r2SCAN predicts that hexagonal ZrSiC₂ (space group #186) has a calculated E_g (direct) of 1.200 eV.
SevenNet-0 (machine-learned potential) gives Ta2O5 (space group Pmmn) an energy relative to the I4/mmm phase of -104.4 meV per atom.
r2SCAN+rVV10 gives trigonal Y₂GaAlN₄ (space group #156) (at 3 GPa) a hole effective mass m_h* harmonically averaged over directions of 2.496 m₀.
SCAN predicts that Zr3Fe4Sb2 (space group P-62m) (+1.5% uniaxial strain along [11-20]) (remark: doubtful: the average over energy may be far from the value at the Fermi level itself, and can even change the other way) has a density of states within about 0.2 eV of the Fermi energy of 0.752 states/eV per atom.
PBEsol predicts that rhombohedral Ga₆InN₇ (space group #166) (remark: doubtful) has a hole effective mass m_h* harmonically averaged over directions of 0.637 m₀.
rev-vdW-DF2 gives monoclinic WTe₃O₁₂ (space group #6) (on the lattice of WMo3O12) an avg. NN distance r_NN of 1.879 Å and an average distance from the Te site to its 5 nearest neighbors of 1.959 Å.
Tersoff (force field) gives orthorhombic Ge₃Si₁₁ (space group #44) (-1.5% uniaxial strain along [100]) a volume of 20 A^3/atom.
MEAM (force field) predicts that hexagonal LiMg₇ (space group #187) (-0.5% biaxial strain in the (0001) plane) (remark: without LO-TO splitting) has a top zone-centre optical mode of 249 cm⁻¹.
PBEsol gives tetragonal RhNiAl₂ (space group #123) (at 6 GPa) a volume of 12 A^3/atom.
r2SCAN predicts that a free-standing 2D crystal of TiSTe (+1% biaxial strain in its plane) has a strain energy of 1.011 meV per atom and an average in-plane stress (tensile positive) of 0.792 N/m.
PBE predicts that a sheet of FeSbSe4 (remark: not the ground state) has a magnetization M of 0.3 Bohr magnetons per atom.
PET-OMat-S (machine-learned potential) predicts that orthorhombic WMo₃Ag₂Pt₂ (space group #25) has an enthalpy of formation of 0.1 eV/atom.
SevenNet-l3i5+D3(BJ) (machine-learned potential) gives Ba2TiSnO6 (space group Amm2) a volume of 14 A^3/atom.
rigid-ion Morse (force field) gives tetragonal SrCaZrTiO₆ (space group #82) (-2% uniaxial strain along [100]) a strain energy of 3.328 meV per atom and a uniaxial normal stress (compression negative) of -4.223 GPa.
PBEsol gives rhombohedral Mn₂VNbO₆ (space group #146) (remark: not the ground state) a highest spin moment of any atom of 4.297 μB.
PBEsol gives SrHfO3 (space group P4mm) (at 10 GPa) a volume of 13 A^3/atom.